[r2SCAN meta-GGA] TiN (titanium nitride) (Fm-3m), free-standing (100) nanofilm (thickness 4.02 nm), number of atomic layers N = 19 (remark: not checked against measurements): formation energy per atom relative to the parent bulk crystal at 0 K = 0.043 eV atom⁻¹, excess energy per unit nominal surface area at 0 K = 1.47 J m-2